Computed values

- TiN (100), bare, full inhibitor layer of diethyl sulfide (bound by Et2S → C2H5S* + C2H5*), 1.78 nm² slab cell, inhibitor loading 2.2 molecules/nm²: r2SCAN+rVV10 largest gap diameter with the least tightly bound molecule missing 4.2 Å, fractional coverage based on van der Waals radii 0.86, D_max of the openings in the layer 1.8 Å, mean height of the topmost atoms of the molecules above the surface 4.5 Å
- Cr + Rb system (two neutral atoms in free space), collision treated classically, repulsive wall only, lowest state found, as a function of relative translational energy: scalar-relativistic r2SCAN (remark: not checked against measurements) transport cross-section σ_tr at E = 100 eV 4.03 Å², transport cross-section σ_tr at E = 300 eV 2.45 Å², transport cross-section σ_tr at E = 1000 eV 1.30 Å², transport cross-section σ_tr at E = 3000 eV 0.639 Å²
- gaseous RhI(CO)3, name: tricarbonyliodorhodium: ωB97X-D3(BJ) largest ∠C–Rh–I 180 deg
- H₂O adsorbed on the clean Ni(111) surface, non-dissociative adsorption, θ = 1.20 nm⁻²: r2SCAN+rVV10 Bader charge on the adsorbate (net, positive for electron loss) 0.03 e, work function change upon adsorption -0.64 eV, absolute Hirshfeld spin moment of the adsorbate 0.02 μ_B
- InGaZnO₄ (indium gallium zinc oxide) in P2/m, #10, Fe(Ga), Ga and Zn ordered in rows, charge +1, spin 2, about Cs symmetry, nucleus: Ga with 4 O at 1.87 to 1.91 Å, 3.1 Å from the atom with the most spin: PBEsol on HSE06 geometries (remark: the isotropic part lacks core polarization) isotropic hyperfine parameter a(⁶⁹Ga) 9.06 MHz, anisotropic part (A∥ − a_iso)/2 of the ⁶⁹Ga hyperfine interaction 1.02 MHz
- NiSi (nickel monosilicide) in Pnma, #62, Ir(Ni): RPBE + defect scattering theory (remark: not checked against measurements) direction-averaged residual resistivity per atomic percent in the dilute limit 5.23 μΩ cm per at.%
- In-Ga-Zn oxide (amorphous, 1:2:1 metal atomic ratio), Ga atom (with a share of the trapped electrons; neighbours O at 1.90, 1.99, 2.00 and 2.20 Å; nearest metal Zn at 2.45 Å; 2.6 Å from the defect) at interstitial H (charge -1; as a hydroxyl; nearest metals Ga at 2.5 Å, Ga at 2.6 Å, Ga at 2.6 Å, Ga at 2.6 Å and In at 2.6 Å): r²SCAN (remark: a learned potential made the glass; metals trap two of the electrons, and in HSE06 such forms are almost never as stable as charge +1) change in atomic-sphere s occupancy Δn_s (same atom, with the defect minus without) 0.08
- pristine C54 TiSi₂(001), surface Si atom (bonded to 4 Ti and 3 Si, and to Zn of the adsorbate; level with the adsorbate-free surface's top heavy atom; one of 2 alike) beside intact adsorbed ZnEt2, at a coverage of 0.64/nm²: r2SCAN ΔSCF on r2SCAN+rVV10 geometries (remark: its lab check passed, but had no case like this; the thin slab distorts; the surface is metastable, as it has a lower form) BE(Si 2p3/2) relative to the Fermi edge with single-line experimental calibration 98.96 eV, Si 2p3/2 BE shift from the substrate signal -0.01 eV, Si 2p3/2 BE shift from the substrate line (initial-state part only) 0.10 eV, final-state contribution to the Si 2p3/2 core-level shift relative to the substrate peak -0.11 eV
- COS adsorbed on amorphous Al2O3 with 7.2 OH per nm², coverage 0.90 per nm², intact: rev-vdW-DF2//r2SCAN+rVV10 (remark: not checked against measurements; one small patch, and a learned potential made the glass; the surface is metastable, as it has a lower form) binding energy to the surface (negative if bound) -0.38 eV
- Ir (iridium) in Fm3̄m, #225, unsupported (111) film with a thickness of 1.33 nm, made, number of atomic layers N = 6: r²SCAN (remark: this method missed its lab check on elements' work functions) work function 5.53 eV
- Hf in place of one Ta atom 0.8 Å below the Si-terminated TaSi2(10-12) surface: rev-vdW-DF2 (remark: this method missed its lab check on pure metals) energy to replace one tantalum atom with hafnium using the elemental solids as reservoirs -0.27 eV, energy of the impurity at this site relative to the same kind of site 4.2 Å deep (negative means more stable here) -0.23 eV
- bare Ru(0001), tetrakis(dimethylamido)hafnium adsorbed on a full inhibitor layer of butylphosphonic acid (bound by BuPO3H2 → PC4H10O3* + ½ H2; 5.7 per nm²), 1.57 nm² cell: transition-state theory on optB88-vdW//r2SCAN+rVV10 (remark: not checked against measurements; the reference layer relaxed to a lower form; with estimated vibrations) Arrhenius activation energy E_a,des for desorption of the intact molecule, T = 250 °C 0.85 eV, log10[k_des,mol (s⁻¹)] at 150 °C 9.0, log10[k_des,mol (s⁻¹)] at 250 °C 10.9, log10[k_des,mol (s⁻¹)] at 350 °C 12.2